Calculated properties

Compound & Case & Theory & Remark & Shortest bond length O-In [Å] & Longest bond length O-In [Å] & Bond length O-Si (to the adsorbate) [Å] \\
\hline
bare bixbyite In2O3(111) & surface O atom (bonded to 3 In, and to Si of the adsorbate; 0.2 Å above the adsorbate-free surface's top heavy atom) beside reacted SiH2I2 (split into H2ISi (on O) and I (on In)), coverage 0.56 per nm² & r2SCAN+rVV10 & other products may be lower & 2.37 & 2.44 & 1.62 \\